At the ωB97X-D3(BJ) level, the formation of Co(NH2)2Cl2 from CoCl2 and N2H4 by gas-phase oxidative addition shows a first reactant's Hirshfeld charge on cobalt of 0.44 e, a length of the reacting N–N bond in the second reactant of 1.42 Å, a N–N Mayer BO (reacting bond of reactant 2) of 1.08 and a Hirshfeld atomic charge of N at the reaction center in reactant 2 of -0.23 e.